Simulation summary

formula  case  functional  remark  electron affinity [eV]
Bi2Te3  sheet  DFT-PBE  -  4.50
Ga1 Te1  2D form  DFT-PBE  -  3.85
ordered GaTe0.25Se0.25S0.5  2D form  PBEsol+D3(BJ)  doubtful  3.98
SnSSe  sheet  DFT-PBEsol  doubtful  5.20